{"compound": "PdAuF4", "space_group": "C2/c", "method": "DFT-r2SCAN", "mean net atomic charge of Pd from Bader analysis [e]": 1.53, "mean net atomic charge of Au from Bader analysis [e]": 0.81, "mean net atomic charge of F from Bader analysis [e]": -0.58}
{"compound": "M-type erbium tantalate", "method": "DFT-r2SCAN", "mean net atomic charge of Er from Bader analysis [e]": 2.27, "mean net atomic charge of Ta from Bader analysis [e]": 2.96, "mean net atomic charge of O from Bader analysis [e]": -1.31}
{"compound": "Na2Ru(NO)(NO2)4(OH)·2H2O", "space_group": "C2/m, No. 12", "method": "DFT-r2SCAN", "mean net atomic charge of Na from Bader analysis [e]": 0.90, "mean net atomic charge of Ru from Bader analysis [e]": 1.57, "mean net atomic charge of N from Bader analysis [e]": 0.41, "mean net atomic charge of H from Bader analysis [e]": 0.61, "mean net atomic charge of O from Bader analysis [e]": -0.70}
{"compound": "BiMgFeO5", "space_group": "P2_1/c, No. 14", "method": "r2SCAN+U", "mean net atomic charge of Bi from Bader analysis [e]": 2.58, "mean net atomic charge of Mg from Bader analysis [e]": 1.77, "mean net atomic charge of Fe from Bader analysis [e]": 1.89, "mean net atomic charge of O from Bader analysis [e]": -1.25}
{"compound": "Sr4Cu3Al", "space_group": "Pmm2, No. 25", "method": "DFT-r2SCAN", "mean net atomic charge of Sr from Bader analysis [e]": 1.22, "mean net atomic charge of Cu from Bader analysis [e]": -1.41, "mean net atomic charge of Al from Bader analysis [e]": -0.65}
{"compound": "Mg2Mn3ScS8", "space_group": "C2/m, No. 12", "method": "DFT-r2SCAN", "mean net atomic charge of Mg from Bader analysis [e]": 1.68, "mean net atomic charge of Mn from Bader analysis [e]": 1.37, "mean net atomic charge of Sc from Bader analysis [e]": 1.89, "mean net atomic charge of S from Bader analysis [e]": -1.17}
{"compound": "NaPb2LaI8", "space_group": "P2/m, No. 10", "method": "r2SCAN+rVV10", "mean net atomic charge of Na from Bader analysis [e]": 0.87, "mean net atomic charge of Pb from Bader analysis [e]": 1.04, "mean net atomic charge of La from Bader analysis [e]": 1.89, "mean net atomic charge of I from Bader analysis [e]": -0.60}
{"compound": "Co2Pt3", "space_group": "I4/mmm, No. 139", "method": "DFT-r2SCAN", "mean net atomic charge of Co from Bader analysis [e]": 0.62, "mean net atomic charge of Pt from Bader analysis [e]": -0.41}
{"compound": "C17H16Br2N2", "space_group": "P21", "method": "r2SCAN+rVV10", "mean net atomic charge of C from Bader analysis [e]": 0.10, "mean net atomic charge of H from Bader analysis [e]": 0.04, "mean net atomic charge of N from Bader analysis [e]": -1.11, "mean net atomic charge of Br from Bader analysis [e]": -0.09}
{"compound": "MgV2O6 (magnesium metavanadate)", "space_group": "P2_1, No. 4", "method": "DFT-r2SCAN", "mean net atomic charge of Mg from Bader analysis [e]": 1.77, "mean net atomic charge of V from Bader analysis [e]": 2.31, "mean net atomic charge of O from Bader analysis [e]": -1.07}
{"compound": "C12H8Cl2N2Pb", "space_group": "C2/c, No. 15", "method": "r2SCAN+rVV10", "mean net atomic charge of N from Bader analysis [e]": -1.34, "mean net atomic charge of H from Bader analysis [e]": 0.11, "mean net atomic charge of Pb from Bader analysis [e]": 1.31, "mean net atomic charge of C from Bader analysis [e]": 0.16, "mean net atomic charge of Cl from Bader analysis [e]": -0.73}
{"compound": "MgPd6Sb2", "space_group": "C2/m, No. 12", "method": "DFT-r2SCAN", "mean net atomic charge of Mg from Bader analysis [e]": 1.61, "mean net atomic charge of Pd from Bader analysis [e]": -0.40, "mean net atomic charge of Sb from Bader analysis [e]": 0.40}